Q: What does r²SCAN give for Cr23C6-type Fe23B6 (Fm-3m)?
A: The bulk modulus B_0 is 190 GPa.

Task: estimate the r²SCAN result for TmCu4Ge2 (P42/mnm).
Answer: bulk modulus B_0 124 GPa

Q: What does r²SCAN+rVV10 give for BiSbTe2 (P3m1)?
A: The bulk modulus B_0 is 29 GPa.

Task: estimate the r²SCAN+rVV10 result for HoBiS3 (Pnma).
Answer: bulk modulus B_0 62 GPa